Simulation summary

## Hf$_{0.5}$Zr$_{0.5}$O$_{2}$ (Pbcn) (101) surface, water chemical potential of -1.0 eV referenced to the isolated H2O molecule at 0 K, most stable termination found
r²SCAN+rVV10 results
remark: not checked against measurements
water areal density: 7.3 H2O per nm²